DFT results

hybrid DFT (HSE06) predicts that Ca4AuGa3 [Pmm2] has a density of states within about 0.4 eV of the Fermi level of 0.499 states/eV per atom.
DFT (r2SCAN) predicts that a (100) slab of Ag-Cu compound Ag4Cu3 [C2/m, #12] (slab thickness = 9.4 Å) has a mean distance to the nearest neighbour of 2.579 Å, a distance between the film's outermost nuclei of 7.749 Å and a shortest distance between two atoms of 2.435 Å.
hybrid DFT (HSE06) predicts that Ba2YMoO6 (barium yttrium molybdenum oxide) [Fm-3m, #225] has a theoretical band gap of 0.0 eV.
hybrid DFT (HSE06) gives substitutional Sr on the La site in LaIr2Zn2B (lanthanum iridium zinc boride) [P4/mmm, #123] (1 out of 4) a density of states within about 0.4 eV of the Fermi level of 0.262 states/eV per atom.
DFT-LDA predicts that PtSrTeO6 [P312, #149] (remark: doubtful: it includes the strain energy of another functional's geometry) has an energy of formation of -1.8 eV per atom.
HISS gives YScN2 (yttrium scandium nitride) [R3m, #160] a theoretical widest gap near the Fermi level of 1.428 eV and a theoretical gap between filled and empty levels of 1.428 eV.
DFT (PBEsol) gives Ba5Bi2O2 [C2/m] an energy of formation of -1.7 eV per atom.
DFT (PBEsol) gives the Ca-Mg-In-Zn compound Ca2Mg3InZn8 [P-4m2, #115] (remark: doubtful) a density of states within about 0.4 eV of the Fermi level of 0.298 states/eV per atom.